First-principles data

Ba$_2$Cu$_2$Cd$_2$S$_5$ (C2/m, no. 12), interstitial hydrogen (H$_{i}$) | r2SCAN with HSE06 band edges | FWHM at 300 K of the luminescence from electron capture by a centre of charge 0 0.37 eV
EuAuIn$_2$ (Cmcm, no. 63), (010)-oriented surface, Eu-terminated, with 2 In beneath | r²SCAN | WF 3.00 eV
PdSe0.25S0.75 (P42/m), random alloy | HSE06 | calculated direct gap E$_g$^dir 1.02 eV
RbYO2 (R-3m), C on O's site, in the growth that favours it most | r2SCAN with HSE06 band edges (remark: further charges may be stable) | formation energy with the Fermi level at midgap 4.78 eV
Ta6S (P-1), (01-1) surface, ending in Ta over Ta and TaS | r²SCAN | E$_{surf}$ 2.25 J m⁻²
C$_4$H$_8$Cl$_2$NpO$_3$ (C2/c, no. 15), (110)-oriented surface, terminated by H (out of HC), with H, C, a half-occupied layer of H, a half-occupied layer of C, a half-occupied layer of H, C, O, C (out of HC) and O beneath, from the bulk band edges | HSE06 | E$_{vac}$ − E$_{VBM}$ 6.97 eV
CuGa$_2$AsS$_2$ (I-4m2, no. 119), vacant sulfur site (Va$_{S}$) | r2SCAN with HSE06 band edges | ZPL (h⁺ capture at q = -1) 0.60 eV | lattice relaxation energy for hole capture by the -1 charge state 0.11 eV | vertical emission energy for radiative hole capture by the -1 state 0.49 eV | free-to-bound emission linewidth at 300 K (hole capture in charge state -1) 0.18 eV
In$_2$F$_3$ (C2/m, no. 12), (20-1)-oriented surface, F-terminated, with In beneath, from the bulk band edges | r²SCAN | E$_{vac}$ − E$_{VBM}$ 5.03 eV